Calculated properties

Mg4RhNiAuAg (space group #166), (2+2) SL; PET-OMat-S (machine-learned potential); c44: 21.92 GPa; isotropic Poisson ratio (VRH): 0.379; isotropic aggregate V_P: 4.005 km/s; transverse acoustic velocity v_T in polycrystalline form: 1.769 km/s; elastic-constant Debye temperature T_D: 234.1 K
SrCuGaN (space group #129); PET-MAD-S 1.6 (machine-learned potential); c44: 31.50 GPa; isotropic Poisson ratio (VRH): 0.318; isotropic aggregate V_P: 4.724 km/s; transverse acoustic velocity v_T in polycrystalline form: 2.440 km/s; elastic-constant Debye temperature T_D: 315.2 K
CoFeAl4 (space group P4/mmm); PET-OMat-S (machine-learned potential); c44: 138.7 GPa; highest zone-center phonon frequency of the computed cell: 440.8 cm-1; isotropic Poisson ratio (VRH): 0.283
Ru6Co4CuNi (space group #156), (1+1) SL; MACE-MPA-0 (machine-learned potential); c44: 90.12 GPa; isotropic Poisson ratio (VRH): 0.283; isotropic aggregate V_P: 6.044 km/s; transverse acoustic velocity v_T in polycrystalline form: 3.325 km/s; elastic-constant Debye temperature T_D: 472.3 K
GeS2 (space group #122); r2SCAN; c44: 28.76 GPa; isotropic Poisson ratio (VRH): 0.224; isotropic aggregate V_P: 3.844 km/s; transverse acoustic velocity v_T in polycrystalline form: 2.293 km/s; elastic-constant Debye temperature T_D: 261.6 K; vs lab value: GeS2 (amorphous): Debye temperature = 170 K (low-temperature limit)
Fe2Pd4CuAg (space group #123), (1+1) SL; MACE-MPA-0 (machine-learned potential); c44: 74.12 GPa; isotropic Poisson ratio (VRH): 0.339; isotropic aggregate V_P: 4.591 km/s; transverse acoustic velocity v_T in polycrystalline form: 2.267 km/s; elastic-constant Debye temperature T_D: 309.9 K
Hf4CN2 (space group #119); PET-MAD-S 1.6 (machine-learned potential); c44: 132.4 GPa; isotropic Poisson ratio (VRH): 0.195; isotropic aggregate V_P: 5.409 km/s; transverse acoustic velocity v_T in polycrystalline form: 3.330 km/s; elastic-constant Debye temperature T_D: 459.3 K
VCrPt2 (space group #123), (1+1) SL; MACE-MPA-0 (machine-learned potential); c44: 145.0 GPa; isotropic Poisson ratio (VRH): 0.244; isotropic aggregate V_P: 4.918 km/s; transverse acoustic velocity v_T in polycrystalline form: 2.861 km/s; elastic-constant Debye temperature T_D: 389.7 K
Ca2Ni3CuGe2 (space group #156); SevenNet-0 (machine-learned potential); c44: 14.47 GPa; highest zone-center phonon frequency of the computed cell: 262.6 cm-1; isotropic Poisson ratio (VRH): 0.293; isotropic aggregate V_P: 4.309 km/s; transverse acoustic velocity v_T in polycrystalline form: 2.331 km/s; elastic-constant Debye temperature T_D: 295.4 K
AgInS2 (space group #166); WC; c44: 15.50 GPa; isotropic Poisson ratio (VRH): 0.371; isotropic aggregate V_P: 4.295 km/s; transverse acoustic velocity v_T in polycrystalline form: 1.945 km/s; elastic-constant Debye temperature T_D: 242.5 K; vs lab value: AgInS2 (chalcopyrite, I-42d): Debye temperature = 201 K
TaMoCu3Ni3 (space group #187), (1+1) SL; MACE-MPA-0 (machine-learned potential); c44: 58.71 GPa; highest zone-center phonon frequency of the computed cell: 225.8 cm-1; isotropic Poisson ratio (VRH): 0.352; isotropic aggregate V_P: 4.914 km/s; transverse acoustic velocity v_T in polycrystalline form: 2.349 km/s; elastic-constant Debye temperature T_D: 337.0 K
VGeO2 (space group #166); PET-OMat-S (machine-learned potential); c44: 31.83 GPa; isotropic Poisson ratio (VRH): 0.355; isotropic aggregate V_P: 5.936 km/s; transverse acoustic velocity v_T in polycrystalline form: 2.817 km/s; elastic-constant Debye temperature T_D: 403.3 K